formula  symmetry  theory  density of electronic states g(E) within roughly 0.4 eV on either side of the Fermi level [states/eV per atom]
monoclinic Ir3 Si5 Y2  C2/c  optB88-vdW  0.361